Au₃CuNi₂Pt₆Rh₄ (space group P1, no. 1) / HSE06 / calculated band gap 0.0 eV
Cu₂LiY₂ (space group P4/mbm, no. 127), at a pressure of 4 GPa / HISS / calculated band gap 0.0 eV
SrWO₄ (strontium tungstate) (space group P2/c, no. 13), +3% axial strain in the [001] direction / HSE06 / calculated band gap 4.7 eV
NiO₂Zn (space group R3m, no. 160), uudd state / PBEsol / calculated band gap 0.0 eV
LaMnNP (space group P4/nmm, no. 129), +3% equibiaxial strain in (001) / PBEsol+SOC / calculated band gap 0.0 eV
Al₆Co₅ (space group Immm, no. 71), -0.8% axial strain in the [100] direction / HSE12s / calculated band gap 0.0 eV
Fe₃Hf₄Mn (space group P4/mmm, no. 123) / PBEsol+DMFT / calculated band gap 0.0 eV
Co₂Fe₄Pd (space group I4mm, no. 107), -1.6% equibiaxial strain in (110) / r2SCAN / calculated band gap 0.0 eV